Simulation summary

According to PBEsol, Cu₃SbSe₄ in I-42m, tetragonal has a density of states within about 0.2 eV of the Fermi level of 0.331 states/eV per atom. According to PBEsol, intermetallic TaNbZn in P4/nmm, tetragonal has a density of states within about 0.2 eV of the Fermi level of 0.945 states/eV per atom, a Drude plasma energy (mean over directions) of 4.401 eV, a Drude plasma energy (in the basal plane) of 4.829 eV, a Drude plasma energy (along c) of 3.387 eV, a resistivity times mean free path, ρλ (mean over directions) of 10.62 10⁻¹⁶ Ω m² and a resistivity times mean free path, ρλ (in the basal plane) of 8.893 10⁻¹⁶ Ω m². According to r²SCAN, RuN2 in Pnnm (at 3 GPa) has a density of states within about 0.2 eV of the Fermi level of 0.336 states/eV per atom. According to HSE12s+SOC, the platinum gallium silicide Pt₄GaSi in P4/mmm, tetragonal has a density of states within about 0.2 eV of the Fermi level of 0.128 states/eV per atom.